Calculated properties

When Na2USn2S6 (C2/m) is calculated with r²SCAN+rVV10, the Vzz(Na) is 0.161 ×10²¹ V/m², the EFG asymmetry parameter η at the Na site is 0.64, the magnitude of the Na quadrupole coupling constant is 0.405 MHz, the Na NQR frequency ν_NQR (highest line) is 0.216 MHz, the Vzz(Sn) is 4.00 ×10²¹ V/m² and the EFG asymmetry parameter η at the Sn site is 0.03.
We ran HSE06 on Cs2K3NpO6 (C2/m, monoclinic) and found that its computed Eg (direct) is 3.29 eV, its computed energy gap including spin-orbit interaction is 2.93 eV and its computed SOC-corrected minimum direct gap is 2.94 eV.
When Tl3Sr2PaSe6 (C2/m, monoclinic) is calculated with r²SCAN+rVV10, the ΔEf is -1.46 eV per atom.
We ran r2SCAN on CaAgIn (Imm2, orthorhombic) and found that its N_3d(EF) of Ca in states/(eV·Ca atom) is 0.41, its N_4d(EF) of Ag in states/(eV·Ag atom) is 0.051, its N_5s(EF) of In in states/(eV·In atom) is 0.042 and its N_5p(EF) of In in states/(eV·In atom) is 0.81.